First-principles data

Compound	Symmetry	System	Method	Remark	Surface energy σ [J/m2]
As1 Sc1 Te1	Pnma	(010) surface plane, 7.8 Å film	MACE-MPA-0 (machine-learned potential)	-	0.7
Au2 Ba1 Mg1 Zn1	I-4m2	(100) surface plane, 8.7 Å film	HSE06	doubtful: it includes the strain energy of another functional's geometry	0.7
Ti1 V1	P4/nmm	(001) surface plane, 19.3 Å film	MEAM (force field)	-	2.9
Hf2 N1 Ti1	Immm	(100) surface plane, 11.3 Å film	vdW-DF-cx	doubtful: it includes the strain energy of another functional's geometry	2.8
Cr2AlC	R-3m	(11-20) surface, 8.4 Å film	LDA	doubtful: it includes the strain energy of another functional's geometry	3.2
Cu2 Pt2 Y1	I4/mmm	(100) surface plane, 7.5 Å film	PBEsol	-	1.6
Ce1 H1 Ru1 Si1	P4/nmm	(100) surface plane, 8.3 Å film	PBEsol	-	1.9
In1 Ir8	I4/mmm	(100) surface plane, 8.2 Å film	r2SCAN+SOC	doubtful: it includes the strain energy of another functional's geometry	2.9
Sc2Ag3	I4/mmm	(110) surface, 7.4 Å film	r²SCAN	-	1.2
Ag2 Pd3 Sn1	P2/m	(001) surface plane, 20.8 Å film	PBEsol	-	1.1
Tl2Cu2HfS4	C2/m	(010) surface, 3.7 Å film	LDA	doubtful: it includes the strain energy of another functional's geometry	0.5
NbW2	P-3m1	(10-10) surface, 3.9 Å film	PET-MAD-S 1.6 (machine-learned potential)	-	3.4
Fe1 Hf2 In1	P4/mmm	(110) surface plane, 6.4 Å film	PBEsol	-	1.6
MnP-type NiSi	Pnma	(001) surface, 5.5 Å film	vdW-DF2	-	1.3
Au1 Mg1 Pd1 Zn1	F-43m	(110) surface plane, 13.3 Å film	PBEsol	-	1.1
lanthanum diarsenide	P2<sub>1</sub>/c	(010) surface plane, 10.2 Å film	rev-vdW-DF2	doubtful: it includes the strain energy of another functional's geometry	0.9
Ni2 Pt2 W1	C2/m	(001) surface plane, 8.6 Å film	HSEsol	doubtful: it includes the strain energy of another functional's geometry	2.9
Fe2 Ir3 Zn1	P4/mmm	(110) surface plane, 5.7 Å film	PET-OMat-S (machine-learned potential)	-	2.4
C2 Cs1 K1	Pnma	(010) surface plane, 14.6 Å film	r²SCAN	-	0.3
Cu2 Mg4 Y3	C2/m	(100) surface plane, 7.7 Å film	PET-OMAD-S (machine-learned potential)	-	0.8
C1 Si1 V3	Cmcm	(110) surface plane, 11.5 Å film	vdW-DF2	doubtful: it includes the strain energy of another functional's geometry	2.4
Ag2 Cl3 Na1	I4/mmm	(100) surface plane, 9.7 Å film	HSE06	-	0.3
rhodium(III) oxide(II)	-	(100) surface plane, 14.5 Å film	SCAN+rVV10	doubtful: it includes the strain energy of another functional's geometry	1.9
Ta3W	R-3m	(0001) surface, 4.7 Å film	EAM (force field)	-	2.7